DFT results

[transition-state theory on optB88-vdW//r2SCAN+rVV10] amorphous Ta2O5 with 4.7 OH per nm², MoO2Cl2 adsorbed on a full inhibitor layer of (dimethylamino)trimethylsilane (bound by SiMe3(NMe2) + H* → SiC3H9* + C2H7N; 3.9 per nm²), 1.27 nm² cell, gas at 10 Pa (remark: not checked against measurements; one patch of a glass that a learned potential made; the slab has a lower form; with estimated vibrations): log10 of the equilibrium fractional coverage by the intact molecule, ignoring reactions (400 °C) = -9.4
[transition-state theory on HSE06-D3(BJ)//r2SCAN+rVV10] a-HfO2 with a surface OH coverage of 6.7 per nm², HfCl4 adsorbed on a full inhibitor layer of 3-hexyne (bound by hexyne + H* → C6H11*; 2.5 per nm²), less one molecule per cell,, in-plane cell area 1.19 nm², pressure of the gas 10 Pa (remark: not checked against measurements; one patch of a glass that a learned potential made; with estimated vibrations): log10 of the equilibrium fractional coverage by the intact molecule, ignoring reactions (250 °C) = 0.0
[transition-state theory on r2SCAN+rVV10] bare Ru(0001) slab, RuO4 adsorbed on a full inhibitor layer of CF3COOH (bound by CF3COOH → C2O2F3* + ½ H2; 6.3 per nm²), less one molecule per cell,, in-plane cell area 1.57 nm², pressure of the gas 10 Pa (remark: not checked against measurements; it binds more strongly between the inhibitors; with estimated vibrations): log10 of the equilibrium fractional coverage by the intact molecule, ignoring reactions (250 °C) = -9.2
[transition-state theory on rev-vdW-DF2//r2SCAN+rVV10] bare Cu(111), RuO4 adsorbed on a full inhibitor layer of acetic acid (bound by AcOH → C2H3O2* + ½ H2; 6.7 per nm²), 1.48 nm² cell, gas at 10 Pa (remark: not checked against measurements; the adsorbed precursor is ionized, so this holds only at about one per cell; with estimated vibrations): log10 of the equilibrium fractional coverage by the intact molecule, ignoring reactions (250 °C) = -5.2